gas-phase dissociative electron attachment e⁻ + InMe3(NHMe2) → InMe2(NHMe2)⁻ (as loosely held pieces) + CH3; B2GP-PLYP-D3(BJ)//ωB97X-D3(BJ) (remark: not checked against measurements); thermochemical threshold at 0 K: 1.98 eV